compound; space group; method; average volume per atom [A^3/atom]
Lu2KRbS4; C2/m, No. 12; PET-OMat-S (machine-learned potential); 25.8